Computed values

| compound | symmetry | system | method | remark | result |
|---|---|---|---|---|---|
| Mo(110) (clean) | - | band of the rock of CH3 bonded to N (the highest in wavenumber of 4 such; one mode per cell) at the reacting site before the step NMe2* → NMe* + CH3* (earlier: NMe2 is adsorbed alone), A_cell = 1.1 nm² | rev-vdW-DF2 | such values missed their lab check in r2SCAN+rVV10 | harmonic wavenumber 1157 cm-1 |
| amorphous In-Zn oxide (In:Zn = 1:3) | - | Zn atom (bonded to 4 O; 2.13 Å from the defect) at an O vacancy (charge +2; the missing O was bonded to 1 In and 3 Zn; nearest metals Zn at 2.1 Å, Zn at 2.1 Å, In at 2.5 Å, Zn at 2.8 Å and In at 3.3 Å) | r2SCAN meta-GGA | not checked against measurements; a learned potential made the glass; without the cell's charged background, about 0.2 eV higher per unit of positive charge; with the core hole its sign may differ | initial-state Zn 1s binding-energy shift (relative to its element's mean in the defect-free film) 0.66 eV; initial-state Zn 1s binding-energy shift (relative to the same atom without the defect) 0.31 eV |
| cubic GaP | - | P-site Si, q = 0, S = 1/2, approximate Cs symmetry | r²SCAN on HSE06 geometries | probably depends on the cell's size; sensitive to the k-mesh | net spin on all the Ga atoms 0.18 electrons; net spin on all the P atoms 0.66 electrons; net spin on all the Si atoms 0.17 electrons |
| gaseous Mo(O)Me | - | name: methyloxomolybdenum | binary-encounter-Bethe (BEB) theory on G0W0 levels//ωB97X-D3(BJ) | not checked against measurements | total electron-impact ionization cross section at 8 eV 0.0244 Å²; total electron-impact ionization cross section at 10 eV 0.361 Å²; total electron-impact ionization cross section at 12 eV 1.00 Å²; total electron-impact ionization cross section at 15 eV 2.33 Å²; total electron-impact ionization cross section at 20 eV 4.73 Å²; total electron-impact ionization cross section at 30 eV 7.76 Å² |
| (Na, Ga)-codoped ZnO in the rocksalt structure (8.33% and 8.33% of cation sites, respectively) | - | σ = 0, single SQS configuration, Zn40Na4Ga4O48 | DFT-LDA | the same calculation in r2SCAN+rVV10 missed its lab check | energy relative to the wurtzite phase 115.1 meV per formula unit |
| amorphous InGaZnO_x (In/Ga/Zn molar ratio 2/1/3) | - | O atom (bonded to 2 In, 1 Ga and 1 Zn; to 3 In and 1 Zn without the defect; 2.48 Å from the defect) at interstitial H (charge -1; as a hydroxyl; nearest metals Zn at 2.5 Å, In at 2.7 Å, Zn at 2.7 Å, Zn at 2.8 Å and In at 3.1 Å) | r2SCAN meta-GGA | such values missed their lab check; a learned potential made the glass; metals trap two of the electrons, and in HSE06 such forms are almost never as stable as charge +1; includes a lasting rearrangement of the glass | quadrupole coupling C_Q of ¹⁷O -1.66 MHz; field-gradient asymmetry η 0.54 |
| AlN (P63mc) with S on 1.39% of the N sites (6.7×10²⁰ cm⁻³) | - | periodic array of neutral dopants, at the undoped r2SCAN lattice, site symmetry m, no spin-orbit coupling | TASK on r²SCAN geometries | not checked against measurements | share of the conduction band edge on S 0.5 %; spin splitting of the conduction band edge (minority minus majority) -0.118 eV |
| the transition state of the gas-phase protolysis Si(CH3)4 + CH3SH → Si(CH3)3(SCH3) + CH4 | - | singlet path | ωB97X-D3(BJ) | - | magnitude of the imaginary frequency 886 cm-1; Si-H distance (additional bond between the two reactants) 1.81 Å; Si-H Mayer bond order (additional bond between the two reactants) 0.18; total Hirshfeld charge on the first reactant's atoms 0.20 e |
| F-43m phase of InP with Tl-for-In substitution at 6.25% of the In positions (doping level 1.2×10²¹ cm⁻³) | - | neutral dopants in a periodic supercell, lattice constants fixed at the undoped r2SCAN+rVV10 values, without SOC | HSE06 on r²SCAN geometries | not checked against measurements | shift of the valence band edge on doping (aligned at the host's cores) 0.031 eV; spectral weight kept by the valence band edge 99 %; share of the valence band edge on Tl 2.0 %; shift of the conduction band edge on doping (aligned at the host's cores) -0.079 eV; spectral weight kept by the conduction band edge 98 %; share of the conduction band edge on Tl 5.2 % |
| reaction Ni(CH2CHCH2)2* → Ni(CH2CHCH2)* + CH2CHCH2* on Ni-terminated δ-Ni2Si(100) (axes b < a < c) precovered with 7.6 H per nm² | - | lateral cell area: 1.05 nm² | harmonic transition-state theory on rev-vdW-DF2 | this method missed its lab check on clean surfaces' barriers; may be too fast, as any rise to the separated fragments isn't counted | log10 of the forward rate constant in s⁻¹ (200 °C) 12.3; log10 of the forward rate constant in s⁻¹ (300 °C) 12.4; log10 of the forward rate constant in s⁻¹ (400 °C) 12.4; log10 of the reaction probability per collision from the gas (300 °C, if the layer doesn't block it) 0.0 |
| reaction Ru(CH2CHCH2)2(cod)* → Ru(CH2CHCH2)(CH2CHCH)(cod)* + H* on Ru(0001) precovered with 7.5 NH per nm² | - | 1.59 nm² cell, cod: 1,5-cyclooctadiene | rev-vdW-DF2 | the layer has a lower arrangement that the search missed | C-H distance in the transition state (breaking bond) 1.55 Å; magnitude of the transition state's imaginary frequency (rigid slab) 784 cm-1; net Bader charge on the adsorbate in the transition state -0.43 e; zero-point correction to the forward barrier -0.23 eV |
| amorphous Ta2O5 with 4.7 OH per nm² | - | Al atom (in CH3AlCl; bonded to C and Cl, and to 3 O of the surface) of the adsorbed product of the step O-H* + AlMe2Cl → O-AlMeCl* + CH4, coverage 0.79 per nm² | r²SCAN on r²SCAN+rVV10 geometries | one small patch, and a learned potential made the glass; the surface is metastable, as it has a lower form; the product may have lower forms | Bader charge of Al (ground state) 2.42 e; Bader charge of Al (with the core hole, counting its charge) 2.67 e; adsorbate's gain of Bader electrons with the core hole (which overstates the charge transfer) 0.30 |
| Ga7AlAs8 | F-43m, #216 | Al-site Pt, atomically ordered alloy | HSE06 hybrid DFT | - | highest stable charge 1 e |
| interstitial H near SiO2 on the (0001)/(000-1) faces of 4H-SiC, model 3 | - | 3.1 Å into the amorphous SiO2 from interface 1, the Si face, (0001), of 4H-SiC against SiO2, bonded to 1 O at charge +1, bonded to 1 Si at charge -1 | HSE06 hybrid DFT | one site in one model; its rebonding leaves an atom further out short of a bond; the defect moves or rebonds away from this site; its depth differs with its charge; this method missed its lab check | effective correlation energy U (charge 0) -0.34 eV |
| alpha-cristobalite SiO2 (101) surface carrying 4.9 × 10¹⁴ single silanols/cm² | - | band of the antisymmetric Hf-N stretch of N bonded to two C and Hf (mixed with the rock of CH3 bonded to N; symmetric N-C stretch of CH3 bonded to N; one mode per cell) at the reacting site after the step Zn-O-H* + Hf(NMe2)4 → Zn-O-Hf(NMe2)3* + HNMe2 (earlier: ZnMe2 binds at O-H and loses Me as CH4, then H2O replaces the grafted group's Me with OH, releasing CH4), A_cell = 1.6 nm² | GGA-PBEsol | not checked against measurements; the product may have lower forms; rough, from few k-points | infrared intensity (per cell, summed over both in-plane directions) 40 km/mol |
| 4H-SiC | P63mc, #186 | defect pair of C-site P and a native C interstitial, hexagonal C site, spin moment 0 μB in charge state +1 and 1 μB in charge state 0 | r2SCAN meta-GGA | may be a broken-symmetry spin state; it has rearranged away from the named sites; such energies were too low in their lab check | vertical emission energy if radiative (electron capture at charge +1) 0.30 eV; vertical photoionization energy (electron release from charge 0) 2.01 eV; vertical emission energy if radiative (hole capture at charge 0) 0.60 eV; vertical photoionization energy (hole release from charge +1) 2.31 eV |
| Pd(111) (clean surface) | - | C atom (bonded to H and 2 O) of intact adsorbed HCOOH, coverage 0.95 × 10¹⁴ cm⁻² | PBEsol ΔSCF on r²SCAN+rVV10 geometries | not checked against measurements | core-level C 1s binding-energy shift (relative to C bonded to H and 2 O in gaseous HCOOH, after adding the adsorbate-free surface's work function) -2.78 eV |
| theta-Al2O3 | C2/m | Mg on Al's site next to Si on Al's site, in its lowest form at each charge | HSE06 hybrid DFT | not checked against measurements | relaxation volume (charge +1, Fermi level at the valence band top) 4.2 Å³; relaxation volume (charge +1, Fermi level at the conduction band bottom) 11.5 Å³ |
| monoclinic HfO2 | P21/c, #14 | defect pair of Hf-site Nb and a vacant O site, charge -3, spin 1, on the O site with 3 Hf at a mean 2.08 Å, about C1 symmetry, nucleus: Hf with 7 O at 2.04 to 2.26 Å, 3.85 Å from the atom with the most spin | HSE06 hybrid DFT | hardly checked against measurements for such a metal; the ground state is unsure; the isotropic part lacks core polarization | principal ¹⁷⁷Hf hyperfine value (smallest in size) 4.43 MHz; principal ¹⁷⁷Hf hyperfine value (middle in size) 4.63 MHz; principal ¹⁷⁷Hf hyperfine value (largest in size) 5.17 MHz |
| amorphous InGaZnO_x (In/Ga/Zn molar ratio 1/1/4) | - | O atom (bonded to 2 In and 2 Zn; 2.93 Å from the defect) at interstitial H (charge +1; as a hydroxyl; nearest metals Zn at 2.4 Å, In at 2.5 Å, Zn at 2.5 Å, In at 2.6 Å and Zn at 2.7 Å) | r2SCAN meta-GGA | such values missed their lab check; a learned potential made the glass; includes a lasting rearrangement of the glass | quadrupole coupling C_Q of ¹⁷O -2.82 MHz; field-gradient asymmetry η 0.84 |
| C | Fd-3m, #227 | defect pair of Mg at a substitutional site and N at a substitutional site, charge -1, C3v symmetry, atom: the defect's N, with 3 C and 1 Mg as neighbours | r2SCAN meta-GGA | - | single-atom (Einstein) wavenumber (stiffest axis, with all other atoms held) 953 cm-1; single-atom (Einstein) wavenumber (middle axis, with all other atoms held) 918 cm-1; single-atom (Einstein) wavenumber (softest axis, with all other atoms held) 909 cm-1 |
| amorphous InGaZnO4 | - | Zn atom (bonded to 4 O; 2.90 Å from the defect) at an O vacancy holding one H (charge -1; as H on metal; the missing O was bonded to 1 In, 1 Ga and 1 Zn; nearest metals Ga at 1.7 Å, Zn at 1.7 Å, In at 2.4 Å, Ga at 2.6 Å and In at 2.9 Å) | HSE06 on r²SCAN geometries | such values missed their lab check; a learned potential made the glass; it may ionize in a larger cell; metals trap two of the electrons, and in HSE06 such forms are almost never as stable as charge +1 | quadrupole coupling C_Q of ⁶⁷Zn 16.2 MHz |
| W(110) (clean surface) | - | surface W atom (bonded to H and 10 W; level with the adsorbate-free surface's top heavy atom) beside intact adsorbed (benzene)(1,3-cyclohexadiene)ruthenium, coverage 0.88 × 10¹⁴ cm⁻² | RPBE ΔSCF on r²SCAN+rVV10 geometries | its lab check passed, but had no case like this; partly dissociated, with a bond stretched by over 18% | core-level W 4f7/2 binding energy (from the Fermi level, calibrated to one measured line) 31.21 eV; core-level W 4f7/2 binding-energy shift (relative to the substrate's own line) -0.18 eV |
| isolated C atom on free-standing pristine single-layer 1H-WSe2 | - | in the landing configuration | r²SCAN+rVV10 | - | distance from the sheet's mid-plane 1.58 Å; shortest distance from the guest C to the sheet's Se 1.95 Å; shortest distance from the guest C to the sheet's W 2.07 Å; largest displacement of an atom of the sheet 0.52 Å; net spin moment 2 μB |
| RuSi | Pm-3m | Pd on Si's site | r2SCAN meta-GGA | - | Bader charge of Pd -0.25 e; magnetic moment of Pd 0 μB; relaxation volume 3.4 Å³; shortest Pd-Ru distance 2.62 Å; shortest Pd-Si distance 2.88 Å |
| otherwise H-covered Ge(110) | - | reaction Ga(CH3)2* + H* → GaCH3* + CH4(g) (elimination from an adsorbed fragment; the group's CH3 leaves with the other site's H) at two bonded surface atoms (Ge-Ga(CH3)2 and Ge-H), 1.36 nm² cell | r²SCAN+rVV10 | - | C-H distance at the transition state (a bond that the reaction forms) 1.45 Å; Ga-C distance at the transition state (a bond that the reaction breaks) 2.19 Å; Ge-H distance at the transition state (a bond that the reaction breaks) 1.85 Å; lower bound on the transition state's imaginary frequency 1163 cm-1 |
| F-43m phase of AlP with Ge-for-Al substitution at 6.25% of the Al positions (doping level 1.5×10²¹ cm⁻³) | - | periodically repeated neutral dopants, lattice constants fixed at the undoped r2SCAN values, no SOC | HSE06 on r²SCAN geometries | not checked against measurements | calculated band gap of the undoped host 2.284 eV |
| rutile MgF2 | P42/mnm | Se on F's site | DD-RSH-CAM | a further charge may be stable; the carriers may be the host's own; a charge may not be stable; this method missed its lab check | highest stable charge 5 e |
| BP | F-43m | Ga on P's site at the P core of the 30° Shockley partial, Burgers vector 1/6⟨112⟩, line along ⟨110⟩, glide plane (111), core structure: glide set, with its core atoms paired along the line, one defect per 12.8 Å of line | r2SCAN meta-GGA | not checked against measurements | transition level above the bulk valence band (+1/0, in the bulk) 0.01 eV; transition level above the bulk valence band (0/-1, in the bulk) 0.40 eV; transition level above the bulk valence band (-1/-2, in the bulk) 1.00 eV |
| amorphous In-Ga oxide (In:Ga = 1:5) | - | O atom (bonded to 3 Ga; 2.70 Å from the defect) at an O vacancy with one H 3.0 Å away (charge -1; as H on metal; the missing O was bonded to 3 Ga; the metals nearest to the vacant site are Ga at 1.4 Å, Ga at 1.7 Å, Ga at 2.2 Å, Ga at 3.5 Å and Ga at 3.5 Å) | r2SCAN meta-GGA | such values missed their lab check; a learned potential made the glass; metals trap two of the electrons, and in HSE06 such forms are almost never as stable as charge +1; includes a lasting rearrangement of the glass | quadrupole coupling C_Q of ¹⁷O 5.70 MHz; field-gradient asymmetry η 0.08 |
| atomic Al adsorbed on Al/Rh-terminated RhAl(110) precovered with 4.9 AlCl per nm² | - | lateral cell area: 1.01 nm² | rev-vdW-DF2 | - | net Bader charge on the adsorbate 1.38 e; work function change on adsorption -0.44 eV; highest harmonic wavenumber of the adsorbate 304 cm-1 |
| gold (111) surface, bare before adsorption, with 6.9 × 10¹⁴ Cl atoms/cm² adsorbed | - | removal of one surface atom as AuCl(g), A = 0.87 nm² per surface cell | RPBE//r²SCAN+rVV10 | not checked against measurements; a rebuilt layer, which a real surface needn't reach; an upper bound | removal energy (at the easiest site found, with any ligands taken from the surface) 1.48 eV |